single gas-phase pair of neutral Cu atoms, lowest state found, impact parameter b = 0, vs. Ecm / scalar-relativistic Hartree-Fock (remark: not checked against measurements) / distance of closest approach (at 1000 eV): 0.536 Å / distance of closest approach (at 3000 eV): 0.383 Å
free pair of neutral vanadium and tellurium atoms, lowest state found, impact parameter b = 0, vs. Ecm / scalar-relativistic r2SCAN (remark: not checked against measurements; r2SCAN's free V atom has a configuration that isn't the lowest in CCSD(T)) / distance of closest approach (at 1 eV): 1.878 Å / distance of closest approach (at 3 eV): 1.804 Å / distance of closest approach (at 10 eV): 1.641 Å / distance of closest approach (at 30 eV): 1.415 Å / distance of closest approach (at 100 eV): 1.130 Å
free pair of neutral hydrogen and lutetium atoms, lowest state found, impact parameter b = 0, vs. Ecm / scalar-relativistic LDA (remark: not checked against measurements) / distance of closest approach (at 1 eV): 1.227 Å / distance of closest approach (at 3 eV): 1.142 Å / distance of closest approach (at 10 eV): 0.967 Å / distance of closest approach (at 30 eV): 0.757 Å / distance of closest approach (at 100 eV): 0.536 Å / distance of closest approach (at 300 eV): 0.3634 Å
free pair of neutral silicon and lead atoms, lowest state found, impact parameter b = 0, vs. Ecm / scalar-relativistic r2SCAN (remark: not checked against measurements) / distance of closest approach (at 300 eV): 0.835 Å / distance of closest approach (at 1000 eV): 0.592 Å / distance of closest approach (at 3000 eV): 0.4114 Å
free pair of neutral aluminum and rhenium atoms, lowest state found, impact parameter b = 0, vs. Ecm / scalar-relativistic r2SCAN (remark: not checked against measurements) / distance of closest approach (at 300 eV): 0.786 Å / distance of closest approach (at 1000 eV): 0.555 Å / distance of closest approach (at 3000 eV): 0.3859 Å
free pair of neutral lithium and iodine atoms, lowest state found, impact parameter b = 0, vs. Ecm / scalar-relativistic PBE0 (remark: not checked against measurements) / distance of closest approach (at 1 eV): 1.631 Å / distance of closest approach (at 3 eV): 1.542 Å / distance of closest approach (at 10 eV): 1.344 Å / distance of closest approach (at 30 eV): 1.069 Å / distance of closest approach (at 100 eV): 0.772 Å / distance of closest approach (at 300 eV): 0.547 Å
free pair of neutral sulfur and lutetium atoms, lowest state found, impact parameter b = 0, vs. Ecm / scalar-relativistic Hartree-Fock (remark: not checked against measurements) / distance of closest approach (at 1000 eV): 0.574 Å / distance of closest approach (at 3000 eV): 0.4048 Å
an isolated pair of neutral Si and La atoms, lowest electronic state found, head-on collision, by centre-of-mass energy / scalar-relativistic r2SCAN (remark: not checked against measurements; r2SCAN's free La atom has a configuration that isn't the lowest in CCSD(T)) / distance of closest approach (at 1 eV): 1.881 Å / distance of closest approach (at 3 eV): 1.800 Å / distance of closest approach (at 10 eV): 1.626 Å / distance of closest approach (at 30 eV): 1.400 Å / distance of closest approach (at 100 eV): 1.105 Å
an isolated pair of neutral O and Os atoms, lowest electronic state found, head-on collision, by centre-of-mass energy / scalar-relativistic LDA (remark: not checked against measurements) / distance of closest approach (at 300 eV): 0.677 Å / distance of closest approach (at 1000 eV): 0.4819 Å / distance of closest approach (at 3000 eV): 0.3276 Å
free pair of neutral nitrogen and germanium atoms, lowest state found, impact parameter b = 0, vs. Ecm / scalar-relativistic r2SCAN (remark: not checked against measurements) / distance of closest approach (at 1000 eV): 0.3837 Å / distance of closest approach (at 3000 eV): 0.2392 Å
free pair of neutral beryllium and thallium atoms, lowest state found, impact parameter b = 0, vs. Ecm / scalar-relativistic MP2 (remark: not checked against measurements) / distance of closest approach (at 1000 eV): 0.4038 Å
free pair of neutral aluminum and xenon atoms, lowest state found, impact parameter b = 0, vs. Ecm / scalar-relativistic r2SCAN (remark: not checked against measurements) / distance of closest approach (at 1000 eV): 0.553 Å / distance of closest approach (at 3000 eV): 0.3698 Å
an isolated pair of neutral Cu and Pd atoms, lowest electronic state found, head-on collision, by centre-of-mass energy / scalar-relativistic MP2 (remark: not checked against measurements) / distance of closest approach (at 10 eV): 1.545 Å / distance of closest approach (at 100 eV): 1.064 Å
free pair of neutral nickel and yttrium atoms, lowest state found, impact parameter b = 0, vs. Ecm / scalar-relativistic MP2 (remark: not checked against measurements; less sure, as one determinant describes the pair poorly) / distance of closest approach (at 100 eV): 1.003 Å
an isolated pair of neutral Na and Sb atoms, lowest electronic state found, head-on collision, by centre-of-mass energy / scalar-relativistic LDA (remark: not checked against measurements) / distance of closest approach (at 1000 eV): 0.512 Å / distance of closest approach (at 3000 eV): 0.3428 Å
an isolated pair of neutral Mn and Hg atoms, lowest electronic state found, head-on collision, by centre-of-mass energy / scalar-relativistic r2SCAN (remark: not checked against measurements) / distance of closest approach (at 1 eV): 2.250 Å / distance of closest approach (at 3 eV): 2.007 Å / distance of closest approach (at 10 eV): 1.713 Å / distance of closest approach (at 30 eV): 1.436 Å / distance of closest approach (at 100 eV): 1.128 Å / distance of closest approach (at 300 eV): 0.879 Å